Calculated properties

Within PBE against the same mixture, Li2Fe4S7 [P1] (compare: mixture) is found to have a formation energy from competing phases (GGA-PBE) of 113 meV atom⁻¹.
La₂CBr₂ [P3̄m1] (compare: mixture) was studied in PBE against the same mixture, where its formation energy from competing phases (GGA-PBE) equals 143 meV atom⁻¹.
Within PBE against the same mixture, PdCuSn [P63/mmc] (compare: mixture) is found to have a formation energy from competing phases (GGA-PBE) of 146 meV atom⁻¹.
Within PBE against the same mixture, MoCs₃O₃ [R3̄] (compare: mixture) is found to have a formation energy from competing phases (GGA-PBE) of 96 meV atom⁻¹.
LaCN₂I [P2₁/m] (compare: mixture) was studied in PBE against the same mixture, where its formation energy from competing phases (GGA-PBE) equals 21 meV atom⁻¹.
Nd₃Li₅C₂ [P4/mmm] (compare: mixture) was studied in PBE against the same mixture, where its formation energy from competing phases (GGA-PBE) equals 27 meV atom⁻¹.
LiSnF3 [R3m] (compare: mixture) was studied in PBE against the same mixture, where its formation energy from competing phases (GGA-PBE) equals 12 meV atom⁻¹.
ZnCu₂O₄ [Fd3̄m] (compare: mixture) was studied in PBE against the same mixture, where its formation energy from competing phases (GGA-PBE) equals 82 meV atom⁻¹.